Calculations on MgTl2SiTeSe3 (space group Cm) with HSEsol (remark: doubtful: it includes the strain energy of another functional's geometry) yield an alloy formation enthalpy from the I-42m parent compounds MgTl2SiTe4 and MgTl2SiSe4 of 5.414 meV atom⁻¹.

With HSEsol, we obtain for Tl2MgSiTe2Se2 (space group C2, #5) (remark: doubtful: it includes the strain energy of another functional's geometry) an alloy formation enthalpy from the I-42m parent compounds MgTl2SiTe4 and MgTl2SiSe4 of 6.199 meV atom⁻¹.